{"formula": "GaSb, doped with 10^19.38 cm⁻³ Zn, grown at 400 °C with anion share 1 and 10^−1 bar of hydrogen, annealed at 400 °C", "xc": "VASP (PBEsol with hybrid band edges)", "remark": "in holes, at the solubility limit", "log10 of the doping limit per cubic centimeter": 20.21}
{"formula": "Mg4O3Cl2", "sg": "#164", "xc": "r²SCAN", "E_f [eV atom⁻¹]": -2.54}